First-principles data

[hybrid DFT (HSE06)] Ag2InGaSe2Te2 (space group C2), (100) surface, 6.2 Å film (remark: doubtful: the cells may differ in a second way, such as a distortion that only some of them made, so their differences needn't come from the stated change): calculated E_g^dir = 1.609 eV
[hybrid DFT (HSE06)] rhombohedral ordered Cd0.5Hg0.5O (space group R-3m, No. 166), (11-20) surface, thickness t = 3.5 Å: calculated E_g^dir = 3.408 eV
[hybrid DFT (HSE06)] rhombohedral ordered AlP0.5As0.5 (space group R-3m, No. 166), (11-20) surface, thickness t = 7.2 Å: calculated E_g^dir = 0.867 eV
[DFT (PBEsol)] OsTe2, (010) slab, approx. thickness 13 Å, Se instead of the outermost Te: calculated E_g^dir = 0.433 eV